Relaxed structures from a DFT study of Ti(N(CH3)2)3Cp adsorbed on Si-terminated C54-TiSi2(111) precovered with 7.7 CH3 per nm²

They can include metastable forms and reference structures, such as a clean host or a free molecule. Learned potentials proposed many of the starting structures, and made any amorphous part.

A slab (C14H42Si64Ti32), relaxed in rev-vdW-DF2 with the first 40 atoms held:
152
Lattice="13.9682 0 0 -5.9337 13.0041 0 0 0 22.5" pbc="T T F"
Si 10.981 0.555 6
Si 1.509 2.181 6
Si 6.006 3.806 6
Si 10.502 5.432 6
Si 1.03 7.057 6
Si 5.526 8.683 6
Si -3.946 10.308 6
Si 0.551 11.934 6
Si 8.08 1.548 6.934
Si -1.392 3.174 6.934
Si 3.104 4.799 6.934
Si 7.601 6.425 6.934
Si -1.871 8.05 6.934
Si 2.625 9.676 6.934
Si 7.122 11.301 6.934
Si -2.35 12.927 6.934
Ti 13.449 0.798 7.256
Ti 3.977 2.423 7.256
Ti 8.473 4.049 7.256
Ti -0.999 5.674 7.256
Ti 3.498 7.3 7.256
Ti 7.994 8.925 7.256
Ti -1.478 10.551 7.256
Ti 3.019 12.176 7.256
Ti 6.051 0.165 8.19
Ti 10.548 1.791 8.19
Ti 1.076 3.416 8.19
Ti 5.572 5.042 8.19
Ti 10.068 6.667 8.19
Ti 0.597 8.293 8.19
Ti 5.093 9.918 8.19
Ti -4.379 11.544 8.19
Si 1.948 1.04 8.512
Si 6.445 2.666 8.512
Si 10.941 4.291 8.512
Si 1.469 5.917 8.512
Si 5.965 7.542 8.512
Si -3.506 9.168 8.512
Si 0.99 10.793 8.512
Si 5.486 12.419 8.512
Si 8.019 5.34 9.436
Si -1.932 11.842 9.436
Si 8.491 0.453 9.455
Si 12.99 2.097 9.484
Si 3.509 3.702 9.492
Si -1.46 6.955 9.455
Si 3.039 8.599 9.484
Si 7.526 10.204 9.492
Si 4.347 1.273 9.716
Si 8.847 2.927 9.693
Si 8.364 7.775 9.716
Si -1.104 9.429 9.693
Si -0.624 4.529 9.775
Si 3.853 6.162 9.768
Si 3.393 11.031 9.775
Si 7.871 12.664 9.768
Si 1.451 2.234 10.475
Si 5.924 3.909 10.527
Si 5.468 8.736 10.475
Si -4.027 10.411 10.527
Si 10.925 0.663 10.57
Si 0.974 7.165 10.57
Si 10.461 5.53 10.666
Si 0.51 12.033 10.666
Ti 6.787 1.571 11.078
Ti 6.341 6.363 11.113
Ti -3.164 8.073 11.077
Ti -3.61 12.865 11.113
Ti 1.761 4.741 11.239
Ti 5.778 11.243 11.239
Ti 11.395 3.123 11.258
Ti 1.444 9.625 11.258
Ti 8.359 4.144 11.843
Ti -1.592 10.646 11.843
Ti 13.377 0.895 11.943
Ti 4.007 2.485 11.886
Ti -1.128 5.782 11.899
Ti 3.426 7.397 11.943
Ti 8.024 8.988 11.886
Ti 2.89 12.284 11.899
Si 9.271 1.771 12.106
Si -0.679 8.273 12.106
Si 4.783 0.067 12.199
Si 8.8 6.569 12.198
Si 4.223 5.021 12.439
Si 8.241 11.524 12.44
Si 1.577 2.248 12.776
Si 5.594 8.751 12.776
Si -0.478 3.442 12.98
Si 6.148 3.518 13.04
Si 3.539 9.944 12.981
Si -3.803 10.02 13.04
Si 11.017 0.344 13.085
Si 1.066 6.847 13.085
Si 10.436 4.721 13.372
Si 0.486 11.224 13.371
H -1.477 6.397 13.891
H 2.542 12.897 13.892
H 3.87 2.178 14.038
H 7.887 8.68 14.038
H 13.71 0.524 14.123
H 6.888 0.641 14.113
C 4.14 5.973 14.149
H 3.759 7.027 14.121
H -3.065 7.143 14.113
C 8.158 12.475 14.15
C -2.539 6.183 14.172
C 1.479 12.684 14.172
C 2.774 2.195 14.284
C 6.791 8.697 14.284
H 5.143 6.031 14.593
H -4.808 12.532 14.594
H 9.249 2.984 14.804
H 3.462 5.439 14.831
H -0.705 9.488 14.801
H 7.48 11.94 14.832
H 2.608 1.268 14.854
H 2.617 3.074 14.927
C -0.461 3.512 14.922
H 6.625 7.77 14.853
H 6.633 9.575 14.927
C 3.558 10.013 14.923
C 11.009 0.294 15.016
C 6.297 3.485 14.97
C 9.98 3.783 14.986
C 1.058 6.794 15.017
C -3.654 9.986 14.97
C 0.029 10.284 14.984
H -2.451 5.893 15.233
H 1.566 12.393 15.233
H -0.902 2.594 15.342
H 6.862 2.59 15.275
H 0.568 3.582 15.302
H -1.013 4.369 15.327
H 6.845 4.367 15.335
H -3.087 9.092 15.275
H 3.131 9.089 15.343
H 4.588 10.097 15.3
H -3.108 10.869 15.336
H 2.996 10.863 15.329
H 10.034 0.633 15.397
H 1.212 5.76 15.358
H 0.084 7.137 15.397
H 5.234 12.266 15.36
H 11.79 0.929 15.457
H 10.868 3.335 15.458
H 5.31 3.455 15.458
H 1.842 7.426 15.458
H 0.916 9.831 15.452
H 9.327 9.954 15.458
H 9.541 4.507 15.695
H -0.405 11.006 15.696

A slab (C14H42Si64Ti32), relaxed in rev-vdW-DF2 with the first 40 atoms held:
152
Lattice="13.9682 0 0 -5.9337 13.0041 0 0 0 22.5" pbc="T T F"
Si 10.981 0.555 6
Si 1.509 2.181 6
Si 6.006 3.806 6
Si 10.502 5.432 6
Si 1.03 7.057 6
Si 5.526 8.683 6
Si -3.946 10.308 6
Si 0.551 11.934 6
Si 8.08 1.548 6.934
Si -1.392 3.174 6.934
Si 3.104 4.799 6.934
Si 7.601 6.425 6.934
Si -1.871 8.05 6.934
Si 2.625 9.676 6.934
Si 7.122 11.301 6.934
Si -2.35 12.927 6.934
Ti 13.449 0.798 7.256
Ti 3.977 2.423 7.256
Ti 8.473 4.049 7.256
Ti -0.999 5.674 7.256
Ti 3.498 7.3 7.256
Ti 7.994 8.925 7.256
Ti -1.478 10.551 7.256
Ti 3.019 12.176 7.256
Ti 6.051 0.165 8.19
Ti 10.548 1.791 8.19
Ti 1.076 3.416 8.19
Ti 5.572 5.042 8.19
Ti 10.068 6.667 8.19
Ti 0.597 8.293 8.19
Ti 5.093 9.918 8.19
Ti -4.379 11.544 8.19
Si 1.948 1.04 8.512
Si 6.445 2.666 8.512
Si 10.941 4.291 8.512
Si 1.469 5.917 8.512
Si 5.965 7.542 8.512
Si -3.506 9.168 8.512
Si 0.99 10.793 8.512
Si 5.486 12.419 8.512
Si 8.485 0.452 9.449
Si 8.02 5.339 9.437
Si 12.974 2.087 9.473
Si 3.506 3.713 9.485
Si -1.46 6.956 9.451
Si 3.041 8.596 9.485
Si 7.529 10.206 9.492
Si -1.916 11.844 9.457
Si 4.324 1.296 9.738
Si 8.845 2.923 9.688
Si 8.363 7.776 9.718
Si -1.106 9.42 9.683
Si -0.63 4.541 9.773
Si 3.864 6.167 9.774
Si 3.387 11.03 9.766
Si 7.858 12.666 9.753
Si 1.377 2.254 10.428
Si 5.926 3.904 10.52
Si 5.478 8.733 10.477
Si -4.025 10.417 10.519
Si 10.908 0.661 10.569
Si 0.976 7.161 10.568
Si 10.462 5.541 10.659
Si 0.515 12.035 10.657
Ti 6.797 1.567 11.097
Ti 6.347 6.357 11.123
Ti -3.163 8.077 11.074
Ti -3.617 12.876 11.108
Ti 11.373 3.128 11.228
Ti 1.442 9.626 11.25
Ti 5.775 11.251 11.234
Ti 1.781 4.739 11.252
Ti 8.392 4.153 11.829
Ti -1.568 10.649 11.822
Ti 13.334 0.895 11.916
Ti 4.011 2.495 11.93
Ti -1.136 5.787 11.9
Ti 8.03 8.998 11.885
Ti 2.899 12.288 11.879
Ti 3.427 7.397 11.952
Si 9.281 1.778 12.114
Si -0.684 8.276 12.1
Si 8.807 6.58 12.199
Si 4.67 0.085 12.425
Si 8.229 11.536 12.439
Si 4.23 5.033 12.461
Si 1.565 2.257 12.677
Si 5.593 8.757 12.777
Si -0.499 3.441 12.935
Si 6.176 3.599 13.016
Si 3.542 9.957 12.972
Si -3.787 10.058 13.019
Si 11.02 0.337 13.096
Si 1.063 6.867 13.085
Si 10.456 4.706 13.374
Si 0.495 11.193 13.353
H 7.052 0.688 13.864
H -1.474 6.423 13.874
H 2.608 12.721 13.921
H 7.893 8.701 14.033
H 13.701 0.52 14.127
H 4.006 2.028 14.136
H -3.071 7.128 14.131
H 3.733 7.06 14.128
C 1.498 12.687 14.082
C 4.324 0.954 14.15
C 4.122 6.009 14.156
C -2.527 6.177 14.167
C 8.181 12.487 14.15
C 6.797 8.71 14.279
H 3.485 0.411 14.611
H 5.12 6.074 14.609
H -4.774 12.582 14.564
H 5.201 0.922 14.81
H 9.364 2.923 14.823
H 3.444 5.464 14.829
H 6.638 7.782 14.849
H -0.643 9.472 14.832
C -0.395 3.509 14.874
C 6.379 3.586 14.943
H 6.634 9.587 14.923
C -3.623 10.026 14.948
C 3.558 10.035 14.914
H 7.537 11.934 14.852
C 11.004 0.29 15.027
C 10.052 3.761 14.997
C 1.051 6.807 15.015
C 0.062 10.298 14.998
H 0.664 3.535 15.176
H -2.413 5.874 15.221
H -3.067 9.123 15.244
H 1.442 12.53 15.173
H -0.838 2.601 15.314
H 6.97 2.709 15.251
H -0.891 4.382 15.318
H 6.923 4.486 15.269
H 3.14 9.109 15.339
H 4.586 10.132 15.291
H -3.062 10.899 15.313
H 2.987 10.881 15.318
H 10.017 0.585 15.415
H 1.226 5.776 15.356
H 0.069 7.128 15.393
H 9.361 10.008 15.442
H 5.281 12.272 15.374
H 11.758 0.963 15.461
H 10.96 3.372 15.481
H 5.405 3.552 15.454
H 1.819 7.455 15.458
H 0.953 9.895 15.501
H 9.572 4.471 15.693
H -0.411 11.031 15.675

A slab (C14H42Si64Ti32), relaxed in rev-vdW-DF2 with the first 40 atoms held:
152
Lattice="13.9682 0 0 -5.9337 13.0041 0 0 0 22.5" pbc="T T F"
Si 10.981 0.555 6
Si 1.509 2.181 6
Si 6.006 3.806 6
Si 10.502 5.432 6
Si 1.03 7.057 6
Si 5.526 8.683 6
Si -3.946 10.308 6
Si 0.551 11.934 6
Si 8.08 1.548 6.934
Si -1.392 3.174 6.934
Si 3.104 4.799 6.934
Si 7.601 6.425 6.934
Si -1.871 8.05 6.934
Si 2.625 9.676 6.934
Si 7.122 11.301 6.934
Si -2.35 12.927 6.934
Ti 13.449 0.798 7.256
Ti 3.977 2.423 7.256
Ti 8.473 4.049 7.256
Ti -0.999 5.674 7.256
Ti 3.498 7.3 7.256
Ti 7.994 8.925 7.256
Ti -1.478 10.551 7.256
Ti 3.019 12.176 7.256
Ti 6.051 0.165 8.19
Ti 10.548 1.791 8.19
Ti 1.076 3.416 8.19
Ti 5.572 5.042 8.19
Ti 10.068 6.667 8.19
Ti 0.597 8.293 8.19
Ti 5.093 9.918 8.19
Ti -4.379 11.544 8.19
Si 1.948 1.04 8.512
Si 6.445 2.666 8.512
Si 10.941 4.291 8.512
Si 1.469 5.917 8.512
Si 5.965 7.542 8.512
Si -3.506 9.168 8.512
Si 0.99 10.793 8.512
Si 5.486 12.419 8.512
Si 8.484 0.455 9.439
Si 13 2.084 9.429
Si -1.467 6.957 9.439
Si 3.049 8.586 9.428
Si 3.502 3.712 9.482
Si 8.036 5.312 9.497
Si 7.519 10.215 9.482
Si -1.915 11.814 9.497
Si 8.854 2.91 9.711
Si -0.632 4.543 9.719
Si 3.852 6.151 9.745
Si -1.097 9.412 9.711
Si 3.385 11.045 9.719
Si 7.869 12.653 9.745
Si 4.322 1.274 9.756
Si 8.339 7.777 9.756
Si 5.925 3.899 10.451
Si -4.027 10.401 10.451
Si 10.901 0.625 10.567
Si 1.429 2.294 10.582
Si 0.951 7.126 10.567
Si 5.447 8.796 10.582
Si 10.452 5.533 10.691
Si 0.501 12.035 10.691
Ti 6.8 1.555 11.058
Ti 11.338 3.115 11.083
Ti -3.15 8.057 11.058
Ti 1.387 9.617 11.082
Ti 1.884 4.756 11.238
Ti 6.259 6.372 11.21
Ti 5.901 11.258 11.238
Ti -3.692 12.874 11.21
Ti 13.302 0.901 11.854
Ti 3.901 2.493 11.927
Ti 8.487 4.117 11.918
Ti -1.105 5.736 11.911
Ti 3.351 7.404 11.854
Ti 7.919 8.996 11.926
Ti -1.464 10.619 11.918
Ti 2.912 12.239 11.911
Si 9.333 1.727 12.125
Si -0.617 8.229 12.126
Si -0.224 3.378 12.234
Si 3.793 9.88 12.234
Si 4.663 0.114 12.365
Si 8.681 6.617 12.365
Si 6.075 3.755 12.764
Si -3.876 10.258 12.764
Si 4.054 5.059 12.868
Si 8.071 11.561 12.868
Si 11.069 0.236 13.122
Si 1.529 1.938 13.079
Si 1.118 6.736 13.122
Si 5.547 8.441 13.078
Si 10.683 4.494 13.329
Si 0.732 10.994 13.33
H 7.209 0.572 13.66
H -2.744 7.077 13.659
C -2.423 6.087 14.008
H -1.298 6.076 13.98
C 1.595 12.586 14.009
H 2.719 12.573 13.982
C 4.551 1.005 14.102
H 4.195 2.071 14.093
H 8.307 3.964 14.081
C 8.567 7.508 14.102
H 8.213 8.575 14.092
H -1.645 10.465 14.082
C 7.213 3.818 14.31
C -2.739 10.319 14.311
H 5.515 1.036 14.625
H 9.531 7.538 14.625
H 3.82 0.46 14.716
H 7.835 6.964 14.715
C 3.992 5.267 14.793
C 8.007 11.767 14.793
H 10.462 2.488 14.872
H 7.157 2.872 14.87
C 10.917 3.481 14.941
H 0.507 8.988 14.871
H -2.796 9.374 14.87
C 0.965 9.979 14.941
C 1.527 1.967 15.012
H 6.943 4.664 14.958
C 0.977 6.473 15.037
C 5.545 8.472 15.011
H -3.009 11.166 14.959
C 4.993 12.977 15.037
H -2.601 6.038 15.094
H 3.761 6.297 15.089
H 1.415 12.538 15.095
H 7.779 12.799 15.089
H 11.986 3.358 15.186
H 3.203 4.615 15.198
H 2.034 9.854 15.184
H 7.214 11.119 15.196
H 4.939 4.985 15.275
H 1.017 5.393 15.251
H -5.017 11.48 15.276
H 5.03 11.897 15.251
H 9.971 0.365 15.416
H 1.749 0.971 15.422
H 0.524 2.264 15.355
H 2.264 2.678 15.412
H 0.021 6.862 15.416
H 5.764 7.475 15.422
H 4.543 8.772 15.354
H 6.284 9.181 15.411
H 11.739 0.469 15.585
H 1.788 6.971 15.585
H 10.439 4.022 15.777
H 0.489 10.521 15.778

A slab (C14H42Si64Ti32), relaxed in rev-vdW-DF2 with the first 40 atoms held:
152
Lattice="13.9682 0 0 -5.9337 13.0041 0 0 0 22.5" pbc="T T F"
Si 10.981 0.555 6
Si 1.509 2.181 6
Si 6.006 3.806 6
Si 10.502 5.432 6
Si 1.03 7.057 6
Si 5.526 8.683 6
Si -3.946 10.308 6
Si 0.551 11.934 6
Si 8.08 1.548 6.934
Si -1.392 3.174 6.934
Si 3.104 4.799 6.934
Si 7.601 6.425 6.934
Si -1.871 8.05 6.934
Si 2.625 9.676 6.934
Si 7.122 11.301 6.934
Si -2.35 12.927 6.934
Ti 13.449 0.798 7.256
Ti 3.977 2.423 7.256
Ti 8.473 4.049 7.256
Ti -0.999 5.674 7.256
Ti 3.498 7.3 7.256
Ti 7.994 8.925 7.256
Ti -1.478 10.551 7.256
Ti 3.019 12.176 7.256
Ti 6.051 0.165 8.19
Ti 10.548 1.791 8.19
Ti 1.076 3.416 8.19
Ti 5.572 5.042 8.19
Ti 10.068 6.667 8.19
Ti 0.597 8.293 8.19
Ti 5.093 9.918 8.19
Ti -4.379 11.544 8.19
Si 1.948 1.04 8.512
Si 6.445 2.666 8.512
Si 10.941 4.291 8.512
Si 1.469 5.917 8.512
Si 5.965 7.542 8.512
Si -3.506 9.168 8.512
Si 0.99 10.793 8.512
Si 5.486 12.419 8.512
Si 3.514 3.726 9.434
Si 7.531 10.228 9.434
Si 8.495 0.478 9.473
Si 12.986 2.093 9.483
Si 8.015 5.364 9.466
Si -1.456 6.98 9.473
Si 3.035 8.595 9.483
Si -1.936 11.866 9.466
Si 8.847 2.901 9.732
Si 3.867 6.168 9.714
Si -1.104 9.403 9.732
Si 7.884 12.67 9.714
Si 4.338 1.32 9.757
Si -0.645 4.554 9.758
Si 8.355 7.822 9.757
Si 3.372 11.056 9.758
Si 10.912 0.585 10.494
Si 1.472 2.253 10.546
Si 10.46 5.556 10.542
Si 0.961 7.087 10.494
Si 5.489 8.755 10.546
Si 0.509 12.058 10.542
Si 5.928 3.882 10.557
Si -4.023 10.384 10.557
Ti 1.836 4.71 11.121
Ti 5.854 11.212 11.121
Ti 6.89 1.519 11.228
Ti 11.232 3.134 11.194
Ti 6.313 6.374 11.184
Ti -3.061 8.021 11.228
Ti 1.281 9.636 11.194
Ti -3.638 12.876 11.184
Ti 8.406 4.173 11.811
Ti -1.545 10.675 11.811
Ti 13.422 0.921 11.87
Ti -1.084 5.817 11.927
Ti 3.471 7.423 11.87
Ti 2.933 12.319 11.927
Ti 3.912 2.523 11.958
Ti 7.93 9.025 11.959
Si 4.213 5.027 12.166
Si 8.231 11.529 12.166
Si 4.722 0.158 12.411
Si -0.304 3.449 12.429
Si 8.739 6.66 12.411
Si 3.713 9.951 12.429
Si 10.979 0.798 12.78
Si 1.028 7.3 12.78
Si 8.875 1.843 12.987
Si 10.572 5.132 13.042
Si -1.076 8.345 12.987
Si 0.62 11.634 13.042
Si 1.584 1.957 13.062
Si 6.143 3.912 13.062
Si 5.601 8.459 13.062
Si -3.808 10.413 13.062
H 13.251 0.633 14.051
C 4.579 1.117 14.11
H 4.174 2.163 14.107
C -0.343 4.447 14.116
H -0.738 5.498 14.088
H 3.3 7.135 14.051
C 8.595 7.618 14.11
H 8.19 8.664 14.107
C 3.674 10.949 14.116
H 3.279 12 14.088
C 12.155 0.639 14.289
C 2.203 7.141 14.29
H 0.674 4.516 14.523
H 4.691 11.018 14.523
H 5.572 1.185 14.571
H 9.589 7.686 14.572
H 3.902 0.547 14.763
H -0.99 3.923 14.834
H 2.026 6.198 14.827
H 7.918 7.049 14.763
H 3.027 10.425 14.834
H 6.043 12.7 14.826
C 8.684 1.884 14.912
C -1.267 8.386 14.912
H 11.989 1.498 14.959
C 1.544 1.858 15.002
C 6.143 4.195 14.975
C 10.534 5.007 14.974
H 2.038 8 14.959
C 5.561 8.359 15.002
C -3.808 10.696 14.975
C 0.583 11.509 14.974
H 7.663 1.557 15.165
H 5.373 4.949 15.204
H -2.289 8.062 15.165
H -4.576 11.452 15.204
H 1.79 0.833 15.32
H 8.829 2.884 15.34
H 10.847 3.998 15.281
H 7.119 4.567 15.318
H 9.51 5.169 15.342
H 5.807 7.334 15.32
H -1.119 9.385 15.341
H 0.896 10.499 15.28
H -2.831 11.067 15.318
H -0.442 11.671 15.342
H 9.386 1.195 15.408
H 0.541 2.096 15.384
H -0.567 7.694 15.408
H 4.558 8.598 15.384
H 2.267 2.546 15.465
H 5.908 3.276 15.532
H 11.2 5.739 15.456
H 6.284 9.047 15.466
H -4.046 9.779 15.532
H 1.249 12.24 15.456

A slab (C25H65N3Si64Ti33), relaxed in rev-vdW-DF2 with the first 40 atoms held:
190
Lattice="13.9682 0 0 -5.9337 13.0041 0 0 0 30" pbc="T T F"
Si 10.981 0.555 6
Si 1.509 2.181 6
Si 6.006 3.806 6
Si 10.502 5.432 6
Si 1.03 7.057 6
Si 5.526 8.683 6
Si -3.946 10.308 6
Si 0.551 11.934 6
Si 8.08 1.548 6.934
Si -1.392 3.174 6.934
Si 3.104 4.799 6.934
Si 7.601 6.425 6.934
Si -1.871 8.05 6.934
Si 2.625 9.676 6.934
Si 7.122 11.301 6.934
Si -2.35 12.927 6.934
Ti 13.449 0.798 7.256
Ti 3.977 2.423 7.256
Ti 8.473 4.049 7.256
Ti -0.999 5.674 7.256
Ti 3.498 7.3 7.256
Ti 7.994 8.925 7.256
Ti -1.478 10.551 7.256
Ti 3.019 12.176 7.256
Ti 6.051 0.165 8.19
Ti 10.548 1.791 8.19
Ti 1.076 3.416 8.19
Ti 5.572 5.042 8.19
Ti 10.068 6.667 8.19
Ti 0.597 8.293 8.19
Ti 5.093 9.918 8.19
Ti -4.379 11.544 8.19
Si 1.948 1.04 8.512
Si 6.445 2.666 8.512
Si 10.941 4.291 8.512
Si 1.469 5.917 8.512
Si 5.965 7.542 8.512
Si -3.506 9.168 8.512
Si 0.99 10.793 8.512
Si 5.486 12.419 8.512
Si -1.472 6.961 9.45
Si 3.057 8.588 9.418
Si -1.92 11.831 9.445
Si 8.495 0.444 9.456
Si 12.997 2.091 9.472
Si 3.503 3.707 9.48
Si 8.05 5.336 9.457
Si 7.528 10.218 9.472
Si 4.349 1.276 9.716
Si 8.846 2.903 9.697
Si 8.343 7.799 9.727
Si -1.121 9.442 9.678
Si 3.369 11.049 9.708
Si -0.634 4.532 9.758
Si 3.841 6.175 9.755
Si 7.875 12.675 9.752
Si 10.928 0.66 10.515
Si 1.456 2.226 10.471
Si 5.916 3.909 10.509
Si -4.019 10.411 10.523
Si 10.46 5.549 10.646
Si 0.988 7.124 10.564
Si 5.458 8.749 10.583
Si 0.503 12.007 10.842
Ti 1.371 9.576 11.012
Ti 6.771 1.569 11.075
Ti 6.346 6.358 11.12
Ti -3.151 8.082 11.112
Ti -3.589 12.862 11.143
Ti 11.381 3.145 11.214
Ti 1.764 4.721 11.218
Ti 5.827 11.245 11.151
Ti 8.396 4.173 11.802
Ti 13.407 0.904 11.938
Ti 4.005 2.502 11.876
Ti -1.139 5.769 11.885
Ti 7.921 8.971 11.918
Ti -1.604 10.603 11.886
Ti 2.946 12.306 11.885
Ti 3.405 7.383 11.953
Si -0.615 8.263 12.076
Si 9.135 1.831 12.157
Si 3.672 9.912 12.17
Si 4.805 0.079 12.344
Si 4.224 5.027 12.387
Si 8.692 6.595 12.4
Si 8.226 11.529 12.446
Si 1.584 2.206 12.776
Si 11.025 0.498 12.853
Si -0.46 3.448 12.931
Si 6.17 3.552 12.988
Si 1.063 6.765 13.087
Si 5.605 9.02 13.114
Si -3.85 10.101 13.062
Si 10.443 4.686 13.359
H 1.969 11.546 13.718
H -2.923 7.218 13.808
H -1.426 6.261 13.904
H 3.87 2.301 14.041
C -2.54 6.217 14.049
H 7.85 0.341 14.121
H 13.559 0.528 14.116
C 4.163 6.011 14.085
H 3.753 7.056 14.086
C 8.31 7.428 14.122
H 7.999 8.504 14.098
C 8.029 12.487 14.144
C 2.772 2.31 14.28
H -1.314 9.742 14.333
Si -0.302 12.146 14.426
C 1.585 12.336 14.41
H 5.176 6.095 14.5
H 7.47 6.884 14.581
H 0.425 9.76 14.662
H -4.973 12.552 14.663
H 3.52 5.456 14.786
H 9.18 7.405 14.793
H 7.306 11.926 14.756
H 2.623 1.425 14.916
H 9.549 2.872 14.89
H 2.589 3.228 14.857
C -0.485 3.512 14.873
C 6.376 3.567 14.907
C -0.515 10.297 14.854
C 10.078 3.823 15.038
C 1.063 6.786 15.022
C 5.534 9.243 15.037
C -3.855 10.049 15.009
H -2.605 6.086 15.145
H 6.89 2.642 15.212
H 6.992 4.418 15.235
H -1.06 2.656 15.26
H 0.53 3.445 15.292
H -0.934 4.433 15.265
H 4.697 9.918 15.278
H 5.406 3.614 15.426
H 1.291 5.786 15.422
H 0.073 7.087 15.4
H 1.809 7.497 15.41
H -3.307 9.167 15.377
H 6.465 9.685 15.424
H 9.091 10.018 15.416
H -3.349 10.941 15.406
H 2.031 12.085 15.388
H 9.414 4.498 15.608
H 5.368 8.285 15.553
H 10.971 3.644 15.653
H 5.069 1.163 15.846
C 4.939 0.075 15.918
H -0.752 10.23 15.931
H 4.983 12.426 16.12
H -2.065 12.866 16.061
H 12.302 0.539 16.219
H 10.652 1.192 16.184
H 8.491 1.142 16.359
C 11.266 0.373 16.58
H -0.459 12.738 16.82
C 8.228 1.232 17.409
H 8.065 3.439 17.672
H -1.688 4.069 17.703
N 11.239 0.332 18.029
C 7.997 2.443 18.102
H 2.266 12.106 18.102
H 6.013 11.335 18.156
H 7.28 12.585 18.16
C 8.067 0.159 18.326
H 12.67 2.413 18.264
H 10.224 5.129 18.409
C 6.255 12.356 18.521
C 12.211 3.364 18.557
N 10.83 3.171 18.973
Ti 10.012 1.414 19.066
C 10.237 4.456 19.293
C 7.696 2.126 19.449
H -1.154 3.804 19.379
C 7.734 0.714 19.585
H 6.272 12.343 19.616
H 9.211 4.351 19.663
H 10.824 4.976 20.078
H 7.482 2.832 20.249
H 7.552 0.162 20.503
H 3.74 11.935 20.641
N 10.53 0.855 20.842
H 11.545 2.612 21.396
C 4.207 12.578 21.401
C 11.24 1.651 21.825
H 5.09 12.036 21.794
H 12.147 1.123 22.184
H 3.496 12.691 22.246
H 10.612 1.849 22.719
